First-principles data

Q: What does r2SCAN give for an In atom (bonded to 6 O; 3.28 Å from the defect) at an O vacancy (charge 0; the missing O was bonded to 3 In; nearest metals In at 1.7 Å, In at 1.8 Å, In at 2.8 Å, In at 3.3 Å and In at 3.7 Å) in amorphous indium-zinc oxide (2:1 In:Zn) (remark: not checked against measurements; a learned potential made the glass; with the core hole its sign may differ)?
A: The initial-state indium 1s core-electron binding energy minus its mean value in the film without defects is 0.01 eV and the initial-state contribution to the In 1s binding energy shift, referenced to the same atom with no defect present is -0.10 eV.

Q: What does TASK on r²SCAN geometries give for Mg-substituted GaN (P63mc, Ga-site dopant fraction 1.39%, dopant density 6.1×10²⁰ cm⁻³) (periodic array of neutral dopants, at the undoped r2SCAN lattice, no spin-orbit coupling) (remark: not checked against measurements)?
A: The Fermi level position below the VBM in a rigid-band model of the undoped host with the same number of holes is 0.106 eV and the density of states at EF with the host bands unperturbed and EF shifted to give the same hole concentration is 9.2e+21 per eV per cm³.

Q: What does r²SCAN+rVV10 on rescaled rev-vdW-DF2 geometries give for Ge in place of one Rh atom 4.5 Å below the stepped Rh(211) surface (remark: the same calculation in rev-vdW-DF2 missed its lab check on pure metals; the slab may have a lower magnetic state)?
A: The Ge-for-Rh substitution energy vs. solid germanium and rhodium is -0.65 eV.

Q: What does CCSD(T)//PBE0-D3(BJ) give for the gas-phase reaction SiF3(OEt) → SiF3 + OEt (remark: not checked against measurements)?
A: The bond dissociation enthalpy at 298 K is 534.2 kJ/mol.

Q: What does CCSD(T)//PBE0-D3(BJ) give for the gas-phase reaction CrF3 → CrF2 + F?
A: The bond dissociation enthalpy at 298 K is 449.2 kJ/mol.

Task: estimate the RPBE on r²SCAN geometries result for vacancy-mediated migration of nickel in trigonal tungsten hemicarbide (P-31m) (on W's site, paired with a vacancy of W, rich limits set by the pure elements or spontaneous vacancies, ignoring other compounds) (remark: the same calculation in r2SCAN missed its lab check; diffusion in real samples may be far faster).
Answer: Q with thermal equilibrium vacancies (W-rich limit) 3.89 eV and Q with thermal equilibrium vacancies (C-rich limit) 3.84 eV

Task: estimate the RPBE//r²SCAN+rVV10 result for the etch step HCl(g) → Cl (on 3 Pt) + H (on 1 Pt) (HCl breaking its H-Cl bond) on clean (111) surface of platinum (1.07 nm² cell) (remark: not checked against measurements; its electronic state is in doubt).
Answer: energy of adsorption before the reaction step (negative if bound) 0.19 eV and E(product) − E(separated reactants) -0.19 eV

Q: What does HSE06 ΔSCF give for an O atom (bonded to 2 Si at 1.62 to 1.63 Å with an angle of 139°; 3.3 Å from the defect's centre; 1.6 Å into the amorphous SiO2 from the interface) at a Si dangling bond (backed by three Si, a centre of the Pb family) (charge 0; spin moment 1 μB; 1.3 Å into the Si from the interface) in a stack of Si(001)–SiO2 interface model 2 (remark: atoms' shifts narrowly missed their lab check; one small model of the interface; the mean of any spin-split line)?
A: The change in the same atom's O 1s binding energy on introducing the defect is -0.02 eV.

Task: estimate the HSE06-D3(BJ)//r²SCAN+rVV10 result for the reaction Zr(CF3COO)4* → Zr vacancy + Zr(CF3COO)4(g) at a top Zr atom (originally bonded to 6 F) on β-ZrF4 (100) surface (1.54 nm² cell) (remark: not checked against measurements; a state may be metastable).
Answer: energy required for desorption of the etch product 3.82 eV

Task: estimate the PBE0-D3(BJ)//ωB97X-D3(BJ) result for the gas-phase dissociative ionization e⁻ + Ir(iPr-amd)(CO)2 → Ir(iPr-amd)(CO)⁺ + CO + 2 e⁻ (iPr-amd: N,N'-diisopropylacetamidinato) (remark: not checked against measurements).
Answer: Eth (thermochemical, 0 K) 9.55 eV

Task: estimate the HSE06 result for a Si vacancy near the interface of SiO2 on the polar faces of 4H-SiC (3.8 Å into the 4H-SiC from interface 2, the C face, (000-1), of 4H-SiC against SiO2, at a site bonded to 4 C) (remark: one site in one model; this method missed its lab check).
Answer: vertical transition level for charge -2 to -3 above the VBM of 4H-SiC 3.33 eV, Franck-Condon shift in the final state of the -2 → -3 charge transition 0.39 eV, vertical transition level for charge -3 to -2 above the VBM of 4H-SiC 2.55 eV, Franck-Condon shift in the final state of the -3 → -2 charge transition 0.38 eV and ΔQ (-2/-3) 1.0 amu^½ Å

Q: What does r2SCAN give for an H atom (neighbours Zn at 1.80 Å (which has 3 O), In at 1.95 Å (5 O), Zn at 2.07 Å (3 O); nearest O at 2.66 and 2.77 Å; H at 2.17 Å) at an O vacancy holding two H (charge +1; as two H on metals; the missing O was bonded to 1 In and 3 Zn; nearest metals Zn at 1.8 Å, In at 2.0 Å, Zn at 2.1 Å, Zn at 3.0 Å and Zn at 3.1 Å) in low-density non-crystalline InGaZnO4 (mass density 4.75 g/cm³) (remark: a learned potential made the glass; the structure isn't a minimum in HSE06; this form is never the stable one in HSE06)?
A: The atomic s spin population ρs in the PAW sphere is 0.043 electrons.

Q: What does optB86b-vdW on r²SCAN geometries give for a Co_i center in trigonal ditantalum carbide (P-3m1) (remark: not checked against measurements)?
A: The heat of solution of Co from bulk cobalt is 3.72 eV.

Task: estimate the RPBE on r²SCAN geometries result for a Fe_i center in orthorhombic titanium disilicide (Fddd) (remark: not checked against measurements).
Answer: heat of solution of Fe from bulk iron 1.29 eV

Task: estimate the optB88-vdW//rev-vdW-DF2 result for the reaction SiH2* → SiH* + H* on Si-terminated ZrSi2(021) (axes c < a < b) (remark: not checked against measurements).
Answer: reaction energy with each species adsorbed separately -0.46 eV

Task: estimate the transition-state theory on rev-vdW-DF2//r²SCAN+rVV10 result for the reaction O-H* + Ge2H6 → O-GeH3* + GeH4 on a-SiO2 (4.1 OH/nm²) (1.45 nm² cell, gas at 10 Pa) (remark: this method missed its lab check on sticking probabilities; one patch of a glass that a learned potential made; the slab has a lower form; with estimated vibrations).
Answer: lg(r_net / s⁻¹) per site, competing pathways excluded, T = 150 °C -18.0, lg(r_net / s⁻¹) per site, competing pathways excluded, T = 250 °C -14.5, lg(r_net / s⁻¹) per site, competing pathways excluded, T = 350 °C -12.2 and lg(r_net / s⁻¹) per site, competing pathways excluded, T = 450 °C -10.5